When Cl occupying the oxygen site in a-InGaZnO4 (at an O site originally bonded to Ga at 1.93 Å, Zn at 1.95 Å, Ga at 1.97 Å, Fermi level at the conduction band minimum, against ½Cl2 and ½O2) is calculated with HSE06 hybrid DFT (remark: a learned potential made the glass; not checked against measurements; one site in one model; includes a lasting rearrangement of the glass), the ΔEf (charge -1) is 2.86 eV.

We ran rev-vdW-DF2 on the elementary step Ru(PF3)3* + * → Ru(PF3)2* + PF3* on Al-terminated RuAl(100) (remark: the barrier may be too low, as DFT didn't follow the whole path) and found that its ruthenium-phosphorus distance in the activated complex (bond being broken) is 3.42 Å, its TS imaginary mode frequency with a frozen slab (absolute value) is 39 cm^-1, its net QTAIM charge on the adsorbate in the transition state is -2.36 e and its ZPE correction to the forward barrier is -0.06 eV.

We ran CCSD(T)//ωB97X-D3(BJ) on gaseous GeH2(OH)2 (name: dihydroxygermane) (remark: not checked against measurements; the ion is at best metastable) and found that its adiabatic electron affinity EA_ad is -0.67 eV and its anion VDE is 0.99 eV.

When aqueous-phase Hf–N bond scission by F⁻ in the model cluster Hf(OH)3-NH2 for the oxidised surface of hafnium nitride (3 additional explicit waters, etchant concentration 1 mol/L, via initial coordination of the entering group to the metal) is calculated with r2SCAN-D4/SMD//B3LYP-D4 (remark: this method missed its lab check; includes the metal's uptake of water; the metal may hold too few waters), the free energy of the pre-reaction complex with respect to the isolated reactants at 25 °C is -104.5 kJ/mol, the ΔG of TS1 for Hf-F bond formation at 25 °C with respect to the separate reactants is -76.1 kJ/mol, the ΔG(separated reactants → intermediate) at 25 °C, with the bond still intact and a new ligand other than water on the metal is -137.7 kJ/mol, the ΔG(isolated reactants → transition state 2) for cleavage of the Hf–N bond at 25 °C is -96.9 kJ/mol and the G(product complex) − G(separated reactants) at 25 °C is -125.8 kJ/mol.

We ran r2SCAN with semicore states on an In atom (bonded to 6 O at 2.08 to 2.28 Å) in amorphous indium gallium zinc oxide with an atomic ratio of In:Ga:Zn = 1:3:2 (pristine, quenched model 3) (remark: such values missed their lab check, which had only other elements; a learned potential made the glass; the sign means little, as η is near 1) and found that its ¹¹⁵In NMR quadrupolar coupling parameter C_Q is -171 MHz.

When the conversion of one adsorbed C2H6 to 2 adsorbed CH3 species on Ru/Si-terminated, (110)-oriented RuSi with the CsCl crystal structure is calculated with rev-vdW-DF2 (remark: this method missed its lab check), the transition-state energy relative to the adsorbed reactant is 2.54 eV and the apparent activation barrier, referenced to the gas-phase reactant is 2.30 eV.

When a V_O filled by one H in amorphous In-Zn-O, In:Zn = 1:2 is calculated with HSE06 (relaxed in HSE06) (remark: a learned potential made the glass; not checked against measurements; the RPA puts such levels lower in energy; some of its traps are shallow in r2SCAN, and may ionise in a larger cell), the transition energy E(+1/-1), standard deviation over sites is 0.26 eV and the site-to-site variation (standard deviation) of the +1/-1 level, after any energetically favorable hop at each charge is 0.24 eV.

When gaseous CrO2 (name: chromium dioxide) is calculated with B2GP-PLYP-D3(BJ)//ωB97X-D3(BJ) (remark: not checked against measurements; the double hybrid and the other functionals disagree; spin-contaminated), the VIE is 11.69 eV.

When the bond scission of adsorbed CH2CHCC that gives CHCHCC* and H* on copper (111) is calculated with rev-vdW-DF2 (remark: this method missed its lab check), the transition-state energy relative to the adsorbed reactant is 1.24 eV.

When an ordered monolayer of the carboxylic acid C13H26O2 (R-COOH → RCOO* + ½ H2, R = dodecyl) on bare Ru(0001) surface (coverage 4.54 molecules nm⁻², 2 per surface cell) is calculated with optB88-vdW on rev-vdW-DF2 geometries (remark: this kind of calculation missed its lab check; such changes were mostly too negative; noisy by about 0.05 eV), the ΔWF upon coating is -1.47 eV.

When the gas-phase reaction CHF3 → CF3 + H is calculated with PBE0-D3(BJ), the reactant C-H distance to the leaving group is 1.091 Å, the Σ(Wiberg-Mayer bond orders) to the leaving ligand is 0.89, the inverse compliance constant of the breaking bond is 538 N/m, the q_Bader(LG), reactant (LG = leaving group) is 0.09 e and the ΔE_elec for dissociation into unrelaxed fragments is 461 kJ/mol.

We ran PBEsol ΔSCF on r2SCAN+rVV10 geometries on a surface Mo atom (bonded to 10 Mo, and to C of the adsorbate; level with the adsorbate-free surface's top heavy atom; one of 8 alike) beside the adsorbed product of the step AlMe* → Al* + Me* (earlier: AlMe3 monomer dissociates at its bond to Me, then the fragment gives Me to the face) on bare Mo(110) (coverage 0.89 per nm²) (remark: its lab check passed, but had no case like this; the product may have lower forms) and found that its BE(Mo 3d5/2) relative to the Fermi edge with single-line experimental calibration is 227.73 eV and its Mo 3d5/2 binding energy shift relative to the substrate peak is -0.17 eV.

We ran LDA on r2SCAN+rVV10 geometries on the (10-10)-plane 180° domain wall of wz-Al0.833Mg0.083Zr0.083N (IDB* boundary (zigzag), random-alloy model with 216 sites, one configuration only) (remark: not checked against measurements; the path didn't fully converge) and found that its mean energy barrier for one-step propagation of a planar domain wall is 339 mJ/m².

When BHOCH(CH2N(CH3)2)(CH3) adsorbed at the (111) facet of Ni is calculated with r2SCAN+rVV10//rev-vdW-DF2 (remark: the same calculation in rev-vdW-DF2 missed its lab check), the ΔE_form against gas-phase BH3, H2O, CH4, NH3 and H2 is 1.38 eV.

When a free-standing (011) film of 8 cation layers cut from polar orthorhombic (Pca21) ZrO2 (polar axis c, with 2 × (OH⁻ added on the positive face and H⁺ added on the negative face) per 38 Å² cell) is calculated with PBEsol on r2SCAN+rVV10 geometries (remark: not checked against measurements; includes the effect of the field from its faces' net charge; rough, as the bare film leaves this phase), the ΔE_rxn per pair of charges added to the faces (clean-slab reference, H2O consumed, exothermic if negative) is -0.677 eV.

When the reaction Rh(acac)(CO)2* → Rh(CH3C(O)CHC(CH2)O)(CO)2* + H* on Rh(111) precovered with 23.5 B per nm² (1.57 nm² cell, acac: acetylacetonate) is calculated with harmonic transition-state theory on RPBE//rev-vdW-DF2 (remark: the surface itself rearranges; the layer has a lower arrangement that the search missed; the barrier may be too high, as the path starts above the reactants' lowest state; the search may have missed a lower arrangement of the layer; may be too fast, as any rise to the separated fragments isn't counted), the lg(k_fwd/s⁻¹) at 200 °C is -11.6, the lg(k_fwd/s⁻¹) at 300 °C is -7.5 and the lg(k_fwd/s⁻¹) at 400 °C is -4.7.